First-principles data

We ran HSE on the neutral v<sub>V</sub> defect in hexagonal V<sub>2</sub>MoB<sub>6</sub> (space group No. 191) (54-atom cell) and found that its average DOS within approximately ±0.4 eV of the Fermi level is 0.288 states/eV per atom. We ran GGA-PBEsol on monoclinic RhAu<sub>3</sub>Cu<sub>4</sub>(100) surface (space group No. 12) (10.0 Å film) and found that its average DOS within approximately ±0.2 eV of the Fermi level is 0.454 states/eV per atom. When the (110) surface of RbLiZnO2 (space group C2/m) (12.7 Å film) is calculated with HISS, the calculated direct band gap is 3.535 eV. When rhombohedral Co<sub>3</sub>NiCu<sub>3</sub>(11-20) surface (space group No. 160) (6.2 Å film) is calculated with GGA-PBEsol, the surface energy is 2.44 J m-2. When hexagonal Ti<sub>2</sub>PdN (space group No. 194) is calculated with PET-MAD-S 1.6 (machine-learned potential), the second-order elastic constant C<sub>44</sub> is 49.06 GPa, the Poisson's ratio from the Hill-averaged bulk and shear moduli is 0.328, the v<sub>L</sub> (polycrystal) is 6.342 km/s, the speed of sound (shear waves, polycrystal) is 3.210 km/s and the θ<sub>D</sub> from elastic constants is 460.0 K. When rhombohedral Co<sub>3</sub>PtCu<sub>3</sub>(11-20) surface (space group No. 160) (6.4 Å film) is calculated with AM05 (remark: doubtful: it includes the strain energy of another functional's geometry), the surface energy is 2.47 J m-2. We ran r2SCAN+SOC on trigonal SrAu<sub>2</sub>Ga<sub>2</sub>Sn(11-20) surface (space group No. 164) (9.0 Å film) (remark: doubtful: it includes the strain energy of another functional's geometry) and found that its surface energy is 0.65 J m-2. When the neutral Pt<sub>Pd</sub> defect (site 2 of 7) in orthorhombic PtPd<sub>14</sub>Bi (space group No. 38) (32-atom cell, from the pure elements) is calculated with rev-vdW-DF2 (remark: doubtful: it includes the strain energy of another functional's geometry), the defect formation enthalpy ΔH<sub>f</sub> is 0.01 eV. We ran GGA-PBEsol on triclinic AgNiSO<sub>4</sub>F (space group No. 2) and found that its largest single-site spin moment (m<sub>max</sub>) is 1.590 μ_B. When monoclinic SrVO<sub>3</sub> (space group No. 11) is calculated with HSE, the smallest interatomic separation is 1.726 Å. We ran optB88-vdW on monoclinic Mg<sub>3</sub>HfTi<sub>2</sub>N<sub>6</sub>(010) surface (space group No. 12) (4.6 Å film) (remark: doubtful: it includes the strain energy of another functional's geometry) and found that its surface energy is 3.09 J m-2. We ran HSEsol on the (101) surface of Y5PtZn4 (space group P4/mmm) (13.8 Å film) and found that its average DOS within approximately ±0.2 eV of the Fermi level is 0.725 states/eV per atom. When tetragonal Sc<sub>4</sub>AgZn (space group No. 123) is calculated with r2SCAN+rVV10, the ΔH<sub>f</sub> is -0.20 eV atom⁻¹. We ran DD-RSH-CAM on Au substituting for Mg in Li2MgBr4 (space group Cmmm) (1 in 8) and found that its calculated width of the largest electronic gap close to E<sub>F</sub> is 3.110 eV, its calculated ε(lowest unoccupied) − ε(highest occupied) is 2.845 eV, its cell spin magnetic moment is 1 μ_B and its largest single-site spin moment (m<sub>max</sub>) is 0.446 μ_B. When monoclinic Nb<sub>4</sub>W<sub>3</sub>(010) surface (space group No. 8) (8.0 Å film) is calculated with r2SCAN+SOC, the E<sub>vac</sub> − E<sub>F</sub> is 3.84 eV. We ran MACE-MPA-0+D3(BJ) (machine-learned potential) on the neutral Bi<sub>Te</sub> defect in rhombohedral Sr<sub>3</sub>Bi<sub>2</sub>S<sub>4</sub>Te<sub>2</sub> (space group No. 166) (33-atom cell, from the pure elements) and found that its defect formation enthalpy ΔH<sub>f</sub> is 0.96 eV.